| crystal | symmetry | case | theory | volume change on inserting one F atom [Å3] | change in total magnetization of the cell upon insertion of one F atom [Bohr magnetons] |
|---|---|---|---|---|---|
| Nb4O5 | P42/nmc | interstitial fluorine atom | r²SCAN | 7.8 | 0.22 |